Compound  Symmetry  Case  Method  Remark  Result
HfZrSe4  C2/m  sheet, 2 layers  PBE+D3(BJ)  -  mean distance to the nearest neighbour 2.672 Å; height between the outermost atoms 9.269 Å; mean spacing of the layers 6.081 Å
zinc-blende SiGe  F-43m  (110) surface, 11.7 Å film, hydrogen-capped  PBE0@PBE  -  ionization potential 5.12 eV
hexagonal HfZr  P-6m2  (11-20) surface, 4.8 Å film  GGA-PBE  doubtful: it includes the strain energy of another functional's geometry  surface energy 1.70 J/m2
Cs2HF  R-3m  -  PET-MAD-S 1.6 (machine-learned potential)  -  formation energy -1.56 eV/atom
rhombohedral GeMg2O6Ti  R3  bismuth substitutional on germanium, 1 in 4  DFT-LDA  -  net spin moment of the cell 1 μB; largest spin moment on one atom 0.203 μB
tetragonal GeS4Sn  I41/a  two-dimensional (2D) nanosheet, 1 layer  PBE+D3(BJ)  -  electron affinity 4.46 eV
tetragonal CNTi2  P4/mmm  neutral nitrogen-site vacancy, 32-atom cell, from the pure elements  GGA-PBE  -  formation energy 2.65 eV
monoclinic O4ScTa  Pc  -  GGA-PBEsol  -  calculated widest gap near the Fermi level 2.986 eV; calculated gap between filled and empty levels 2.986 eV
trigonal NbS4Sb  P3m1  -  r2SCAN+rVV10  -  density of states within about 0.4 eV of the Fermi level 0.517 states/eV per atom
FePd  R-3m  (11-20) surface, 8.0 Å film  GGA-PBEsol  -  work function 4.57 eV
SnGeSi2O8  Pm  -  GW (G0W0@PBE)  -  calculated band gap 4.49 eV
tetragonal CoRuSi2  P4/mmm  (110) surface, 6.2 Å film  GGA-PBE  -  mean distance to the nearest neighbour 2.397 Å; distance between the film's outermost nuclei 4.179 Å; shortest distance between two atoms 2.295 Å
orthorhombic B2Os  Pmmn  neutral native boron interstitial, 24-atom cell, Os-rich  GGA-PBE  doubtful: it includes the strain energy of another functional's geometry  formation energy 4.04 eV
monoclinic Ge2Pb2SSe2Te3  Cm  -  DFT-LDA  -  formation energy -0.16 eV/atom
rhombohedral C3GeSn4  R3m  (11-20) surface, 7.5 Å film  r²SCAN  doubtful: it includes the strain energy of another functional's geometry  surface energy 1.06 J/m2
MoSiC2  P3m1  (11-20) surface, 6.2 Å film  vdW-DF  doubtful: it includes the strain energy of another functional's geometry  surface energy 1.91 J/m2
rhombohedral BiLi5  R32  -  SevenNet-l3i5 (machine-learned potential)  -  volume 20.3 Å³/atom
cubic CCr6Cu2N  Fm-3m  -  MACE-MPA-0 (machine-learned potential)  -  shear modulus (Hill average) 96.77 GPa; Young's modulus (Hill average) 250.3 GPa; highest zone-centre vibration of the computed cell 643.1 cm⁻¹; Poisson's ratio (Hill average) 0.293; longitudinal speed of sound in a polycrystal 6.837 km/s; transverse speed of sound in a polycrystal 3.698 km/s
tetragonal Ge3Ta5  I4/mcm  arsenic substitutional on germanium (10-fold site), 16.7% As  LAK  -  density of states within about 0.4 eV of the Fermi level 0.393 states/eV per atom
L11 PtPd  R-3m  -  EAM (force field)  -  volume 14.7 Å³/atom
BiSb3SeTe5  Cm  sheet, 1 layer  DFT-LDA  doubtful  electron affinity 4.53 eV
tetragonal CuGa5Se8  P-42m  -  vdW-DF2  -  calculated widest gap near the Fermi level 0.433 eV; calculated gap between filled and empty levels 0.433 eV
monoclinic NaOH  P21/m  (010) surface, 8.4 Å film  HSE06@PBE  -  ionization potential 5.65 eV
hcp Hf  P63/mmc  (10-10) surface, 21.9 Å film  r²SCAN  -  surface energy 2.09 J/m2
cubic LiPZn  F-43m  -  r²SCAN  -  shear modulus (Hill average) 57.27 GPa; Young's modulus (Hill average) 135.0 GPa; elastic constant C11 138.7 GPa; elastic constant C12 35.57 GPa; elastic constant C44 61.41 GPa; Poisson's ratio (Hill average) 0.178
trigonal Al2PSb  P3m1  -  GGA-PBE  doubtful: it includes the strain energy of another functional's geometry  formation energy -0.33 eV/atom
trigonal LiNbO3  -  (11-20) surface, 7.7 Å film  GGA-PBE  doubtful: it includes the strain energy of another functional's geometry  surface energy 1.04 J/m2
orthorhombic GePtSiTi  Pmn21  -  GGA-PBE  -  formation energy -0.54 eV/atom
3R-MoSe2  -  two-dimensional (2D) nanosheet, 2 layers  rVV10  -  cleavage energy 0.47 J/m2
tetragonal Li3PS4  I-42m  -  PW91  -  calculated smallest direct gap 2.917 eV
hexagonal S2W  P63/mmc  two-dimensional (2D) nanosheet, 2 layers  LDA (VWN)  -  hole mass (harmonic mean over directions) 0.894 m_e
tetragonal CoGePtSi  P4mm  (110) surface, 7.0 Å film  DFT-LDA  -  work function 5.16 eV